First-principles data

$\mathrm{Ga_{Au}}$ in AuPt$_{6}$Cr (space group P4/mmm, tetragonal) (1 in 4) was studied in DFT-PBEsol (remark: doubtful), where its net spin magnetization integrated over the cell equals 8.103 μB.

AgInSnSe4 (space group Imma) was studied in DFT (r2SCAN), where its volume equals 26.2 A^3/atom.

HgTl$_{2}$Br$_{4}$ (001) (space group C2/m, monoclinic) (22.2 Å film) was studied in DFT (r2SCAN), where its electron affinity equals 3.69 eV.

Within r2SCAN+SOC, $\mathrm{Li_{Ag}}$ in Ag$_{4}$Au$_{4}$Pd (space group I4/mmm, tetragonal) (1 in 12) is found to have an average DOS within approximately ±0.4 eV of the Fermi level of 0.233 states/eV per atom.

Within HISS, a neutral C interstitial in SrMoNiP2 (space group I-4m2) (25-atom cell) is found to have an average DOS within approximately ±0.4 eV of the Fermi level of 0.283 states/eV per atom.

Within rVV10, a sheet of Hf3VS4Se4 (space group Pm) (1 layer) is found to have a calculated energy band gap of 0.00 eV.

$\mathrm{Mn_{Mo}}$ in Mo$_{2}$Ta$_{3}$ (space group I4/mmm, tetragonal) (1 in 10) was studied in DFT (r2SCAN), where its lattice parameter along the a axis equals 3.215 Å, its lattice constant c equals 16.16 Å, its average distance from the impurity site to the 8 nearest atoms equals 2.735 Å and its relative change in mean atomic volume equals -1.123 %.

Within DFT (r2SCAN), $\mathrm{Ag_{Mn}}$ in Al$_{9}$Mn$_{3}$Si (space group P6$_{3}$/mmc, hexagonal) (1 in 6) (remark: doubtful: the moment doesn't fit the electron count, so bands are partly filled on this k-mesh) is found to have a net spin magnetization integrated over the cell of 8.664 μB and a maximum local spin moment of 2.126 μB.

Within DFT-PBEsol, a slab cut parallel to the (010) plane of BiPd$_{4}$Pt (about 8 Å thick (on the ordered crystal's own axes), with Zn for the outermost Pd) is found to have an average nearest-neighbor distance ⟨d$_{NN}$⟩ of 2.641 Å, a thickness d from the bottommost to the topmost atom of 7.110 Å and a minimum distance d$_{min}$ from a substitution site to any atom in the rest of the slab of 2.574 Å.

Within DFT (r2SCAN), Ir2Rh3 (space group P-1) is found to have an average DOS within approximately ±0.4 eV of the Fermi level of 1.110 states/eV per atom.

Within DFT-PBEsol, $\mathrm{Vac_{In}}$[0] (site 2 of 3) in In$_{8}$RhSc$_{2}$ (space group P4/mmm, tetragonal) (33-atom cell, from the pure elements) is found to have a formation enthalpy of 0.92 eV.

Within DFT (LDA), SnIrSe$_{4}$ (space group C2/m, monoclinic) (remark: doubtful: it includes the strain energy of another functional's geometry) is found to have an E$_{f}$ of -0.29 eV per atom.

Within hybrid DFT (HSE06), the (010) surface of Nb3AsP2 (space group Fdd2) (7.1 Å film) (remark: doubtful: the gap is so narrow that the bands may be crossed or inverted) is found to have a calculated smallest direct gap of 0.036 eV.

Ga$_{5}$Zn$_{3}$ (space group R$\bar{3}$m, rhombohedral) was studied in MACE-MPA-0 (machine-learned potential), where its E$_{f}$ equals 0.03 eV per atom.

Within SOGGA, $\mathrm{Vac_{Ca}}$[0] in Pd$_{2}$CaO$_{4}$ (space group I4$_{1}$/a, tetragonal) (28-atom cell, from the pure elements) is found to have a formation enthalpy of 8.80 eV.

Within hybrid DFT (HSE06), Ga$_{4}$Co$_{5}$Mn (space group P4/mmm, tetragonal) is found to have a net spin moment of 0.79 μB/atom.

Hg$_{4}$PbSe$_{5}$ (100) (space group Imm2, orthorhombic) (4.4 Å film) was studied in DFT (r2SCAN), where its electron affinity equals 3.93 eV.

Within PET-MAD-S 1.6 (machine-learned potential), $\mathrm{Lu_{La}}$ in Zr$_{3}$Y$_{2}$La$_{2}$O$_{12}$ (space group R$\bar{3}$, rhombohedral) (1 in 4) is found to have a substitution energy E$_{sub}$ of 0.20 eV.

Within DFT (r2SCAN), Cd$_{2}$GePbAs$_{4}$ (space group Fmm2, orthorhombic) is found to have a lattice parameter along the a axis of 8.512 Å, a b-axis lattice constant of 8.506 Å, a lattice constant c of 12.21 Å, a ρ of 6.042 g/cm^3, an average nearest-neighbor distance ⟨d$_{NN}$⟩ of 2.540 Å and a mean separation ⟨d⟩ between cadmium and its 4 closest neighbors of 2.633 Å.

A sheet of SrS2O6 was studied in hybrid DFT (HSE06), where its lattice parameter along the a axis equals 5.984 Å and its thickness d from the bottommost to the topmost atom equals 2.856 Å.

Within HISS, Rb2MoCl4Br2 (space group I4/mmm) is found to have a calculated energy band gap of 2.23 eV.

$\mathrm{Zr_{Sc}}$ in Ga$_{5}$MoSc$_{2}$ (space group I4mm, tetragonal) (1 in 8) was studied in DFT (LDA), where its average DOS within approximately ±0.4 eV of the Fermi level equals 0.439 states/eV per atom.

Within DFT-PBEsol, $\mathrm{Vac_{Ta}}$[0] (4-fold site) in GaTa$_{5}$Si$_{2}$ (space group I4/mcm, tetragonal) (32-atom cell) is found to have an average DOS within approximately ±0.4 eV of the Fermi level of 0.414 states/eV per atom.

Within LAK, $\mathrm{Vac_{C}}$[0] in Si$_{5}$CGe$_{4}$ (space group I$\bar{4}$, tetragonal) (40-atom cell, from the pure elements) (remark: doubtful: it includes the strain energy of another functional's geometry) is found to have a formation enthalpy of 3.09 eV.

$\mathrm{Cu_{Zn}}$ in Zn$_{2}$NiSr$_{2}$P$_{3}$ (space group P6$_{3}$/mmc, hexagonal) (1 in 12) was studied in DFT-PBEsol, where its average DOS within approximately ±0.4 eV of the Fermi level equals 0.426 states/eV per atom.

Within DFT (r2SCAN), a neutral Ir vacancy in ZrIrCo4 (space group F-43m) (24-atom cell) is found to have an average DOS within approximately ±0.4 eV of the Fermi level of 0.906 states/eV per atom, an electron spin polarization in an energy window around E$_{F}$ of -54.12 %, a net spin magnetization integrated over the cell of 26.09 μB and a maximum local spin moment of 1.834 μB.

Within r2SCAN+D3(BJ), Sn$_{4}$AgPd$_{2}$ (10$\bar{1}$1) (space group R$\bar{3}$m, rhombohedral) (3.7 Å film) is found to have a surface energy σ of 0.88 J/m^2.

$\mathrm{Zn_{Al}}$ (4-fold site) in Al$_{4}$PdSi (space group R$\bar{3}$m, rhombohedral) (1 in 16) was studied in DFT (LDA) (remark: doubtful), where its average DOS within approximately ±0.4 eV of the Fermi level equals 0.339 states/eV per atom.

Ag$_{3}$W$_{5}$ (100) (space group Immm, orthorhombic) (6.7 Å film) was studied in hybrid DFT (HSE06) (remark: doubtful: the cells may differ in a second way, such as a distortion that only some of them made, so their differences needn't come from the stated change), where its average DOS within approximately ±0.2 eV of the Fermi level equals 0.477 states/eV per atom.

$\mathrm{Bi_{Sn}}$ in Sn$_{2}$AgSb (space group R$\bar{3}$m, rhombohedral) (1 in 14) was studied in HISS, where its average DOS within approximately ±0.4 eV of the Fermi level equals 0.356 states/eV per atom.

Within optB86b-vdW, $\mathrm{Vac_{Si}}$[0] in inverse Heusler CoFe$_{2}$Si (32-atom cell) is found to have an average DOS within approximately ±0.4 eV of the Fermi level of 0.725 states/eV per atom, an electron spin polarization in an energy window around E$_{F}$ of 1.42 %, a net spin magnetization integrated over the cell of 38 μB and a maximum local spin moment of 2.601 μB.

Within MACE-MPA-0 (machine-learned potential), Ni substituting for Rh in ScRh2Si2 (space group I4/mmm) (1 in 10) is found to have a substitution energy E$_{sub}$ of 0.74 eV.